C5H5N2NaO4 (space group P-1) | r2SCAN+rVV10 | nearest-neighbour O–H distance: 0.97 Å | nearest-neighbour C–H distance: 1.08 Å | nearest-neighbour C–N distance: 1.16 Å | nearest-neighbour O–N distance: 1.24 Å | nearest-neighbour C–O distance: 1.25 Å | nearest-neighbour Na–O distance: 2.37 Å
LaAgSi (space group P63/mmc) | r2SCAN | unscreened Drude ħω_p: 1.89 eV | unscreened plasma energy (minimum over polarisation directions): 0.95 eV | lowest plasmon energy: 12.72 eV | solar absorptance of an opaque sample: 50 % | visible light transmittance of a 10 nm film: 34 % | energy width ΔE of the hyperbolic window: 0.04 eV
Ba2Pd3CuSn4 (space group P-4m2) | r2SCAN | number of 5p electrons per barium atom in filled states: 6.0 | E_F-referenced center of mass of the occupied Ba 5p partial DOS: -13.42 eV | number of 4d electrons per palladium atom in filled states: 9.4 | E_F-referenced center of mass of the occupied Pd 4d partial DOS: -3.12 eV | number of 3d electrons per copper atom in filled states: 9.8 | E_F-referenced center of mass of the occupied Cu 3d partial DOS: -2.94 eV
Sn4Ni15Zr (space group P4/mmm) | r2SCAN | calculated band gap: 0.00 eV
Sr11Ge4N6 (space group P4/nbm) | r2SCAN | calculated band gap: 0.33 eV
antimony(III) sulfide (Sb2S3) (space group P2_1/m) | r2SCAN + SOC | hole-band spin splitting: 0.00 meV | valence-band spin-splitting strength α_v: 0.00 eV Å | spin-orbit-induced spin splitting in the conduction band: 0.00 meV | spin-splitting parameter α of the conduction band: 0.00 eV Å
BaSrAg5Al5 (space group Amm2) | r2SCAN | nearest-neighbour Ag–Al distance: 2.63 Å | nearest-neighbour Sr–Ag distance: 3.37 Å | nearest-neighbour Ba–Ag distance: 3.47 Å
Fe3Co4Ge2 (space group P-3m1) | r2SCAN | net magnetization: 1.61 μB/atom
PdCs5O2Se (space group P4/mmm) | HSE06 | highest Pd on-site moment magnitude within atom-centered spheres: 0.43 μ_B | highest O on-site moment magnitude within atom-centered spheres: 0.27 μ_B
Ru2HfSc (space group P4/mmm) | r2SCAN (remark: metallic, and in good metals electrons carry most of the heat) | B/G ratio: 2.05 | longitudinal wave velocity: 5.28 km s⁻¹ | transverse speed of sound: 2.87 km s⁻¹ | average sound speed v_avg: 3.20 km s⁻¹ | T_Debye: 374 K | minimum lattice thermal conductivity: 0.94 W/(m K)
In2ZrI4Cl2 (space group C2/m) | r2SCAN+rVV10 shifted to the HSE06 gap | calculated excess of the optical onset over the energy gap: 0.44 eV | energy at which direct absorption first reaches 10 per micrometre: 2.76 eV | α at 589 nm (direct transitions only): 0.00 per μm | limiting efficiency of a 0.5-micrometre-thick solar cell based on the direct absorption spectrum: 7.5 %
Zn3NiSr4 (space group Pmm2) | r2SCAN | CIELAB lightness: 83 | a* value: 1 | yellowness (b*): 4 | C* (CIELAB color): 4